| Compound | System | Theory | Pt-F bond length (bond that breaks during the reaction) [angstrom] | Mayer bond order (MBO) of the Pt–F bond cleaved during the reaction | In-C bond length (bond that breaks during the reaction) [angstrom] | Mayer bond order (MBO) of the In–C bond cleaved during the reaction | r_Pt–C (bond formed during the reaction) [angstrom] | Mayer bond order of the new Pt–C bond made by the reaction |
|---|---|---|---|---|---|---|---|---|
| product complex for the gas-phase ligand-exchange reaction PtF6 + In(CH3)3 → Pt(CH3)F5 + In(CH3)2F | triplet multiplicity | ωB97X-D3(BJ) | 4.61 | 0.00 | 4.30 | 0.00 | 1.99 | 0.99 |